Compound	Symmetry	System	Method	Result
BaLa2ZnS5	I4/mcm	(102) surface, ending in La over S, from the bulk band edges	DFT-r2SCAN	conduction band minimum below the vacuum level 3.23 eV
Cu2TiTe3	C2/m	neutral Ti vacancy, Ti-rich	DFT-r2SCAN	defect formation enthalpy ΔHf 3.52 eV